Relaxed structures from a DFT study of interstitial Be at the In core of the 30° Shockley partial in InP (F-43m)

They can include metastable forms and reference structures, such as a clean host or a free molecule. Learned potentials proposed many of the starting structures, and made any amorphous part.

The defect in the perfect supercell (BeIn288P288, charge +2), relaxed in r2SCAN:
577
Lattice="21.7031 -20.4618 0 21.7031 20.4618 0 0 0 16.707" pbc="T T T"
P 21.704 -17.9 0.001
In 24.118 -17.049 0.001
P 16.88 -14.486 0.001
P 24.112 -14.493 0.001
In 19.293 -13.634 0.001
In 26.523 -13.645 0.001
P 12.058 -11.08 0.001
P 19.29 -11.079 0
P 26.519 -11.087 0.001
In 14.469 -10.225 0.001
In 21.7 -10.228 0.001
In 28.926 -10.24 0.005
P 14.468 -7.669 0
P 21.699 -7.671 0
P 28.923 -7.68 0.002
In 9.648 -6.819 0
In 16.879 -6.816 0
In 24.108 -6.821 0.001
In 31.324 -6.834 0.019
P 9.644 -4.262 -0.001
P 16.879 -4.259 0.001
P 24.113 -4.264 0.002
P 38.607 -4.272 0.037
In 12.056 -3.409 0
In 19.29 -3.408 0.001
In 26.518 -3.409 0.005
In 33.763 -3.412 0.001
P 4.819 -0.855 -0.001
P 12.055 -0.85 -0.001
P 26.524 -0.853 0.002
P 19.29 -0.849 0
P 41 -0.846 0.006
In 0.011 0.009 0.004
In 7.233 -0.003 0
In 14.466 0.001 -0.001
In 21.701 -0.002 0.001
In 28.929 0.005 0.006
In 36.176 0.028 0.02
P 7.23 2.555 0
P 14.466 2.562 -0.001
P 21.704 2.556 0.001
P 28.938 2.558 0.002
P 36.173 2.573 0.002
In 9.642 3.403 0.001
In 24.115 3.407 0.002
In 31.345 3.416 0.006
In 38.588 3.425 0.005
P 9.64 5.963 0.001
P 24.118 5.965 0.002
P 31.351 5.969 0.003
In 12.051 6.805 0.004
In 19.296 6.809 0.001
In 26.529 6.818 0.002
In 33.76 6.828 0.001
P 12.051 9.369 0.006
P 19.3 9.37 0.007
P 26.53 9.375 0.002
In 14.461 10.202 0.018
In 21.715 10.221 0.001
In 28.942 10.229 0.002
P 14.484 12.769 0.037
P 21.714 12.782 0.008
P 28.94 12.786 0.001
In 16.89 13.633 0.014
In 24.127 13.639 0.001
In 19.316 17.066 0.017
In 20.502 -17.043 2.09
P 20.497 -14.489 2.089
P 27.728 -14.496 2.089
In 15.675 -13.633 2.09
In 22.909 -13.638 2.089
P 15.674 -11.078 2.089
P 22.905 -11.082 2.089
P 30.137 -11.09 2.09
In 10.852 -10.228 2.089
In 18.085 -10.225 2.089
In 25.314 -10.232 2.09
P 10.852 -7.672 2.089
P 18.084 -7.669 2.089
P 25.315 -7.674 2.089
P 32.549 -7.683 2.092
In 13.263 -6.817 2.089
In 20.494 -6.816 2.089
In 27.72 -6.823 2.092
In 34.952 -6.833 2.109
P 6.024 -4.264 2.085
P 13.26 -4.26 2.089
P 20.498 -4.259 2.091
P 27.746 -4.266 2.083
P 34.981 -4.274 2.076
In 8.438 -3.411 2.087
In 15.672 -3.408 2.088
In 22.908 -3.41 2.092
In 30.154 -3.411 2.085
In 37.385 -3.393 2.109
P 1.209 -0.852 2.09
P 8.437 -0.854 2.088
P 22.909 -0.853 2.09
P 30.151 -0.858 2.084
P 15.671 -0.85 2.088
P 37.385 -0.844 2.093
In 3.623 0.002 2.089
In 10.849 -0.004 2.088
In 18.082 0.002 2.087
In 25.318 0 2.091
In 32.559 -0.01 2.085
In 39.798 0.015 2.095
P 32.563 2.545 2.083
P 3.616 2.558 2.089
P 10.848 2.555 2.089
P 18.082 2.563 2.085
P 25.322 2.556 2.09
P 39.792 2.566 2.09
In 6.028 3.408 2.089
In 13.259 3.402 2.089
In 20.496 3.405 2.088
In 27.731 3.41 2.092
In 34.965 3.422 2.092
P 13.261 5.963 2.09
P 20.499 5.964 2.09
P 27.734 5.965 2.09
P 34.966 5.974 2.089
In 8.434 6.812 2.09
In 15.673 6.807 2.091
In 22.911 6.815 2.089
In 30.145 6.819 2.092
P 15.679 9.369 2.095
P 22.914 9.374 2.09
P 30.146 9.375 2.091
In 10.841 10.217 2.095
In 18.091 10.22 2.091
In 25.327 10.228 2.089
P 18.093 12.783 2.094
P 25.324 12.786 2.09
In 20.509 13.638 2.091
In 27.737 13.64 2.089
P 20.507 16.196 2.095
In 22.921 17.055 2.091
P 21.704 -17.901 4.177
In 24.117 -17.049 4.177
P 16.881 -14.487 4.177
P 24.112 -14.493 4.177
In 19.293 -13.633 4.177
In 26.523 -13.644 4.177
P 12.057 -11.081 4.177
P 19.29 -11.078 4.177
P 26.52 -11.086 4.177
In 14.468 -10.226 4.177
In 21.701 -10.226 4.177
In 28.928 -10.238 4.177
P 14.468 -7.67 4.177
P 21.7 -7.669 4.177
P 28.931 -7.679 4.177
In 9.648 -6.82 4.177
In 16.878 -6.816 4.177
In 24.109 -6.819 4.177
In 31.335 -6.828 4.177
P 9.64 -4.263 4.177
P 16.878 -4.259 4.177
P 24.126 -4.262 4.177
P 31.357 -4.271 4.176
P 38.593 -4.267 4.177
In 4.83 -3.41 4.177
In 12.053 -3.411 4.177
In 19.288 -3.406 4.177
In 26.537 -3.411 4.177
In 33.757 -3.408 4.176
P 4.823 -0.854 4.177
P 12.053 -0.853 4.177
P 26.533 -0.855 4.177
P 33.77 -0.858 4.177
P 19.288 -0.847 4.177
P 41 -0.849 4.177
In 0.009 0.007 4.177
In 7.236 -0.002 4.177
In 14.465 -0.004 4.177
In 21.699 -0.001 4.177
In 28.94 -0.003 4.177
In 36.175 0.016 4.177
P 7.232 2.556 4.177
P 14.466 2.556 4.177
P 21.702 2.557 4.177
P 28.943 2.551 4.177
P 36.175 2.566 4.177
In 9.643 3.404 4.177
In 16.878 3.403 4.177
In 24.113 3.408 4.177
In 31.354 3.399 4.177
In 38.587 3.423 4.177
P 9.642 5.964 4.177
P 16.881 5.963 4.177
P 24.116 5.965 4.177
P 31.354 5.956 4.177
In 12.052 6.808 4.177
In 19.294 6.812 4.177
In 26.527 6.819 4.177
In 33.759 6.826 4.177
P 12.055 9.37 4.177
P 19.296 9.373 4.177
P 26.529 9.376 4.177
In 14.463 10.216 4.177
In 21.71 10.225 4.177
In 28.94 10.23 4.177
P 14.475 12.779 4.177
P 21.708 12.784 4.177
P 28.939 12.788 4.177
In 16.885 13.637 4.178
In 24.123 13.639 4.177
P 24.119 16.196 4.177
In 19.303 17.06 4.177
In 34.952 -6.832 6.245
In 37.384 -3.394 6.246
In 20.502 -17.043 6.264
P 20.497 -14.489 6.265
P 27.728 -14.496 6.265
In 15.675 -13.633 6.265
In 22.909 -13.638 6.265
P 15.674 -11.078 6.265
P 22.905 -11.082 6.266
P 30.137 -11.09 6.264
In 10.852 -10.228 6.265
In 18.085 -10.225 6.265
In 25.315 -10.232 6.265
P 10.852 -7.672 6.265
P 18.084 -7.669 6.266
P 25.315 -7.674 6.265
P 32.549 -7.683 6.261
In 13.263 -6.817 6.265
In 20.494 -6.816 6.265
In 27.721 -6.823 6.262
P 6.024 -4.264 6.269
P 13.26 -4.26 6.266
P 20.498 -4.259 6.263
P 27.746 -4.266 6.27
P 34.98 -4.273 6.277
In 8.438 -3.411 6.267
In 15.672 -3.408 6.266
In 22.908 -3.41 6.261
In 30.154 -3.411 6.268
P 1.209 -0.852 6.264
P 8.437 -0.854 6.266
P 22.909 -0.853 6.264
P 30.15 -0.858 6.269
P 15.671 -0.85 6.266
P 37.384 -0.845 6.262
In 3.623 0.002 6.265
In 10.849 -0.004 6.266
In 18.082 0.002 6.267
In 25.318 0 6.262
In 32.558 -0.01 6.268
In 39.798 0.015 6.26
P 32.563 2.545 6.27
P 3.616 2.558 6.265
P 10.848 2.555 6.266
P 18.082 2.563 6.269
P 25.322 2.556 6.264
P 39.792 2.566 6.264
In 6.028 3.408 6.265
In 13.259 3.402 6.265
In 20.496 3.405 6.265
In 27.731 3.41 6.262
In 34.965 3.422 6.262
P 13.261 5.963 6.264
P 20.499 5.964 6.265
P 27.734 5.965 6.263
P 34.966 5.974 6.265
In 8.434 6.812 6.264
In 15.673 6.807 6.263
In 22.912 6.814 6.265
In 30.145 6.818 6.261
P 15.679 9.369 6.259
P 22.914 9.374 6.264
P 30.146 9.375 6.264
In 10.841 10.217 6.259
In 18.091 10.22 6.263
In 25.326 10.228 6.265
P 18.093 12.782 6.261
P 25.324 12.786 6.265
In 20.508 13.638 6.263
In 27.737 13.64 6.266
P 20.507 16.196 6.259
In 22.921 17.055 6.263
In 28.927 -10.24 8.349
In 31.324 -6.833 8.335
P 38.606 -4.271 8.319
In 26.518 -3.409 8.348
P 41 -0.846 8.348
In 0.011 0.009 8.35
In 28.928 0.005 8.348
In 36.175 0.027 8.335
In 31.345 3.416 8.348
In 38.587 3.424 8.349
In 12.051 6.805 8.35
P 12.051 9.37 8.348
P 19.3 9.37 8.347
In 14.461 10.203 8.336
P 14.484 12.769 8.318
P 21.713 12.782 8.347
In 16.89 13.634 8.34
In 19.315 17.066 8.336
P 21.704 -17.9 8.353
In 24.118 -17.049 8.353
P 16.88 -14.486 8.354
P 24.112 -14.493 8.354
In 19.293 -13.634 8.354
In 26.523 -13.645 8.353
P 12.058 -11.08 8.354
P 19.29 -11.079 8.354
P 26.519 -11.087 8.354
In 14.469 -10.225 8.354
In 21.7 -10.228 8.354
P 14.468 -7.669 8.354
P 21.699 -7.671 8.354
P 28.924 -7.68 8.352
In 9.648 -6.819 8.354
In 16.879 -6.816 8.354
In 24.108 -6.821 8.353
P 9.644 -4.262 8.355
P 16.879 -4.259 8.353
P 24.113 -4.264 8.351
P 31.366 -4.275 8.375
In 4.82 -3.412 8.358
In 12.056 -3.409 8.354
In 19.29 -3.408 8.352
In 33.764 -3.413 8.354
P 4.818 -0.855 8.355
P 12.055 -0.85 8.355
P 26.524 -0.853 8.352
P 33.776 -0.865 8.375
P 19.29 -0.849 8.354
In 7.233 -0.003 8.355
In 14.466 0.001 8.355
In 21.701 -0.002 8.352
P 7.23 2.555 8.354
P 14.466 2.562 8.355
P 21.704 2.556 8.353
P 28.938 2.558 8.352
P 36.173 2.572 8.352
In 9.642 3.403 8.353
In 16.876 3.413 8.358
In 24.115 3.407 8.352
P 9.64 5.963 8.353
P 16.877 5.979 8.361
P 24.118 5.965 8.352
P 31.351 5.969 8.351
In 19.296 6.809 8.353
In 26.529 6.818 8.352
In 33.76 6.828 8.353
P 26.53 9.375 8.352
In 21.715 10.221 8.353
In 28.942 10.229 8.352
P 28.94 12.786 8.353
In 24.127 13.639 8.353
P 24.104 16.196 8.36
In 34.905 -6.901 10.342
In 37.43 -3.327 10.344
In 20.504 -17.043 10.44
P 20.496 -14.49 10.443
P 27.726 -14.499 10.443
In 15.675 -13.632 10.441
In 22.909 -13.639 10.442
P 15.674 -11.078 10.442
P 22.904 -11.083 10.442
P 30.13 -11.092 10.441
In 10.853 -10.227 10.442
In 18.085 -10.225 10.442
In 25.313 -10.234 10.441
P 10.852 -7.671 10.442
P 18.084 -7.669 10.442
P 25.313 -7.676 10.442
P 32.511 -7.694 10.438
In 13.263 -6.817 10.442
In 20.494 -6.817 10.442
In 27.718 -6.824 10.44
P 6.026 -4.265 10.443
P 13.262 -4.26 10.442
P 20.496 -4.26 10.442
P 27.72 -4.266 10.44
In 8.44 -3.41 10.443
In 15.673 -3.408 10.442
In 22.905 -3.41 10.44
In 30.114 -3.398 10.431
P 1.198 -0.856 10.442
P 8.438 -0.852 10.443
P 22.908 -0.853 10.441
P 15.673 -0.849 10.443
P 30.136 -0.848 10.441
P 37.382 -0.807 10.437
In 3.617 -0.002 10.443
In 10.85 0 10.443
In 18.084 0.001 10.442
In 25.315 0.001 10.44
In 32.533 0.022 10.432
In 39.808 0.026 10.429
P 3.612 2.554 10.443
P 10.85 2.561 10.443
P 18.085 2.562 10.443
P 25.321 2.556 10.441
P 32.554 2.568 10.44
P 39.791 2.572 10.441
In 6.026 3.405 10.443
In 13.261 3.41 10.443
In 20.499 3.404 10.442
In 27.729 3.412 10.44
In 34.964 3.424 10.44
P 13.261 5.976 10.443
P 20.502 5.964 10.441
P 27.734 5.967 10.441
P 34.966 5.975 10.442
In 8.433 6.809 10.441
In 15.669 6.825 10.45
In 22.915 6.813 10.441
In 30.144 6.822 10.44
P 15.674 9.408 10.443
P 22.916 9.373 10.441
P 30.146 9.378 10.441
In 10.832 10.203 10.429
In 18.107 10.203 10.437
In 25.33 10.226 10.441
P 18.114 12.769 10.409
P 25.326 12.785 10.441
In 20.531 13.63 10.437
In 27.74 13.639 10.442
P 20.469 16.188 10.444
In 22.903 17.052 10.449
P 35.042 -4.319 10.577
P 21.693 -17.914 12.531
In 24.11 -17.058 12.53
P 16.879 -14.486 12.531
P 24.108 -14.5 12.531
In 19.292 -13.634 12.531
In 26.519 -13.649 12.53
P 12.058 -11.079 12.531
P 19.289 -11.079 12.531
P 26.517 -11.089 12.531
In 14.469 -10.225 12.531
In 21.699 -10.228 12.53
In 28.924 -10.242 12.53
P 14.468 -7.669 12.531
P 21.699 -7.672 12.531
P 28.924 -7.68 12.53
In 9.649 -6.819 12.531
In 16.879 -6.816 12.53
In 24.107 -6.821 12.53
In 31.323 -6.829 12.53
Be 36.189 -5.131 12.54
P 9.644 -4.262 12.531
P 16.879 -4.259 12.531
P 24.11 -4.264 12.53
P 31.303 -4.273 12.53
P 38.418 -4.322 12.531
In 4.824 -3.411 12.531
In 12.057 -3.408 12.53
In 19.29 -3.408 12.53
In 26.514 -3.407 12.53
In 33.643 -3.329 12.529
P 4.82 -0.854 12.531
P 26.522 -0.853 12.53
P 40.966 -0.864 12.53
P 12.056 -0.85 12.531
P 19.29 -0.849 12.53
P 33.754 -0.808 12.53
In 7.235 0.001 12.531
In 14.467 0.001 12.53
In 21.701 -0.002 12.53
In 28.924 0.008 12.53
In 36.17 0.026 12.529
P 7.235 2.56 12.531
P 14.467 2.562 12.531
P 21.704 2.556 12.53
P 28.936 2.56 12.53
P 36.172 2.571 12.531
In 9.648 3.413 12.53
In 16.878 3.41 12.53
In 24.115 3.407 12.53
In 31.343 3.419 12.53
In 38.587 3.425 12.531
P 9.65 5.978 12.531
P 16.881 5.976 12.531
P 24.118 5.965 12.53
P 31.35 5.971 12.53
In 12.062 6.826 12.53
In 19.299 6.807 12.53
In 26.529 6.818 12.53
In 33.759 6.829 12.53
P 12.057 9.409 12.53
P 19.303 9.371 12.531
P 26.53 9.376 12.53
In 14.468 10.23 12.53
In 21.719 10.219 12.53
In 28.942 10.23 12.53
P 21.714 12.78 12.53
P 28.941 12.787 12.531
P 14.467 12.966 12.532
In 16.999 13.556 12.531
In 24.131 13.637 12.53
P 24.108 16.195 12.531
In 19.291 17.051 12.53
In 21.699 20.453 12.53
P 35.045 -4.319 14.481
In 20.504 -17.042 14.621
P 20.497 -14.489 14.619
P 27.726 -14.499 14.618
In 15.675 -13.632 14.62
In 22.909 -13.639 14.619
P 15.674 -11.078 14.619
P 22.904 -11.083 14.619
P 30.129 -11.093 14.62
In 10.853 -10.227 14.619
In 18.085 -10.225 14.619
In 25.313 -10.234 14.62
P 10.852 -7.671 14.619
P 18.084 -7.669 14.619
P 25.313 -7.676 14.619
P 32.509 -7.695 14.623
In 13.263 -6.817 14.619
In 20.494 -6.817 14.619
In 27.718 -6.824 14.621
P 6.026 -4.265 14.618
P 13.262 -4.26 14.619
P 20.495 -4.26 14.619
P 27.72 -4.266 14.62
In 8.44 -3.41 14.618
In 15.673 -3.408 14.619
In 22.905 -3.41 14.621
In 30.114 -3.398 14.628
P 1.198 -0.856 14.618
P 8.438 -0.852 14.618
P 22.907 -0.853 14.619
P 15.673 -0.849 14.618
P 30.136 -0.848 14.619
P 37.381 -0.805 14.623
In 3.617 -0.002 14.618
In 10.85 0 14.618
In 18.084 0.001 14.619
In 25.315 0.001 14.621
In 32.533 0.023 14.628
In 39.808 0.026 14.632
P 3.612 2.554 14.619
P 10.85 2.561 14.619
P 18.085 2.562 14.618
P 25.321 2.556 14.62
P 32.554 2.569 14.621
P 39.791 2.572 14.62
In 6.026 3.405 14.619
In 13.261 3.41 14.618
In 20.499 3.404 14.619
In 27.729 3.412 14.621
In 34.964 3.425 14.621
P 13.261 5.976 14.618
P 20.502 5.964 14.62
P 27.734 5.967 14.62
P 34.966 5.976 14.619
In 8.432 6.808 14.621
In 15.669 6.826 14.611
In 22.915 6.813 14.62
In 30.144 6.822 14.621
P 15.675 9.409 14.617
P 22.916 9.373 14.62
P 30.146 9.378 14.62
In 10.832 10.202 14.632
In 18.108 10.203 14.624
In 25.33 10.227 14.62
P 25.326 12.785 14.62
In 20.531 13.629 14.624
In 27.74 13.639 14.619
P 20.469 16.187 14.617
In 22.903 17.052 14.612
In 34.901 -6.901 14.722
In 37.434 -3.324 14.719
P 18.114 12.768 14.652
P 31.366 -4.275 16.684
In 4.82 -3.412 16.703
P 33.777 -0.865 16.685
In 16.876 3.413 16.703
P 16.877 5.979 16.7
P 24.103 16.196 16.701
